First-principles data

* TeSe3O8 [Pm]: rVV10 directional harmonic mean hole mass ⟨1/m_h*⟩⁻¹ 2.276 m0, Γ-point frequency of the computational cell's topmost phonon branch 852.9 cm⁻¹
* LiCa2NS [P4/mmm]: GGA-PBEsol (remark: doubtful) directional harmonic mean hole mass ⟨1/m_h*⟩⁻¹ 0.439 m0
* BaSr2H3O3Br3 [R3]: r2SCAN+D4 directional harmonic mean hole mass ⟨1/m_h*⟩⁻¹ 1.153 m0, Γ-point frequency of the computational cell's topmost phonon branch 3731 cm⁻¹, energy of mixing ΔE_mix (reference states: SrHOBr and BaHOBr, both in space group P3m1) -2.148 meV/atom
* Cs2KInCl6 [R-3]: r²SCAN (remark: doubtful) directional harmonic mean hole mass ⟨1/m_h*⟩⁻¹ 2.994 m0